DFT results

Within r²SCAN+rVV10, bis(ethylcyclopentadienyl)ruthenium adsorbed on a full inhibitor layer of benzoic acid (bound by PhCOOH + OH* → C7H5O2* + H2O; 3.4 per nm²), less one molecule per cell, on a-SiO₂ (4.1 OH/nm²) (1.45 nm² cell) (remark: not checked against measurements; one patch of a glass that a learned potential made; the slab has a lower form) is found to have an adsorption energy for molecular (undissociated) adsorption, negative if favorable of -1.24 eV.
Within r²SCAN+rVV10, MoO2Cl2 adsorbed on a full inhibitor layer of 3-hexyne (bound by hexyne + H* → C6H11*; 2.7 per nm²) on a-WO₃ surface (4.1 OH nm⁻²) representing the native oxide of tungsten (1.46 nm² cell) (remark: not checked against measurements; one patch of a glass that a learned potential made) is found to have an adsorption energy for molecular (undissociated) adsorption, negative if favorable of -0.51 eV.